Compound & Space group & Functional & Result & observed \\
\hline
CuBa₂IO₆ & I4/mmm & r2SCAN meta-GGA & saturation magnetic polarisation Js 0.009 T; spin polarization at the Fermi level -80 % & - \\
Mn₅Mo₅Si₆ & Amm2 & r2SCAN meta-GGA & saturation magnetic polarisation Js 0.73 T; spin polarization at the Fermi level 25 % & - \\
TaNpNaO₆ & P3̄1c & r2SCAN+U & saturation magnetic polarisation Js 0.090 T & - \\
K2LaUTe4 & P2/m & r2SCAN+rVV10 & saturation magnetic polarisation Js 0.12 T & - \\
Fe₂MgLa₆ & Immm & r2SCAN meta-GGA & saturation magnetic polarisation Js 0.017 T; spin polarization at the Fermi level 0.0 % & - \\
Ni₃Mn & I4/mmm & r2SCAN meta-GGA & saturation magnetic polarisation Js 1.47 T; spin polarization at the Fermi level -66 % & Ni3Mn (Cu3Au type, ordered, Pm-3m): saturation magnetisation = 1.11 T (annealed near 400 C, low temperature, approximate) \\
Ta8Mn & I4/mmm & r2SCAN meta-GGA & saturation magnetic polarisation Js 0.13 T; spin polarization at the Fermi level -17 % & - \\
Fe11Ge5 & P4/mmm & r2SCAN meta-GGA & saturation magnetic polarisation Js 1.67 T; spin polarization at the Fermi level -18 % & - \\
In₂RuY₆ & Pmm2 & r2SCAN meta-GGA & saturation magnetic polarisation Js 0.095 T; spin polarization at the Fermi level 21 % & - \\
τ-Co₂₁Mo₂B₆ & - & r2SCAN meta-GGA & saturation magnetic polarisation Js 1.03 T; spin polarization at the Fermi level -44 % & - \\
Eu₃LiO₄ & Pnma & r2SCAN meta-GGA & saturation magnetic polarisation Js 2.05 T; spin polarization at the Fermi level 100 % & - \\
CrSrCsO₄ & P2₁/m & r2SCAN+U & saturation magnetic polarisation Js 0.085 T & - \\
C₆H₁₆Cl₄CoN₂ & C2/c & r2SCAN+rVV10 & saturation magnetic polarisation Js 0.12 T & - \\
MnCuAsS₄ & Imma & r2SCAN meta-GGA & saturation magnetic polarisation Js 0.28 T; spin polarization at the Fermi level 90 % & - \\
SrAlPuO6 & P-31c & r2SCAN meta-GGA & saturation magnetic polarisation Js 0.092 T & - \\
GaIn₂Sr₈ & C2/m & r2SCAN meta-GGA & saturation magnetic polarisation Js 0.026 T; spin polarization at the Fermi level 94 % & - \\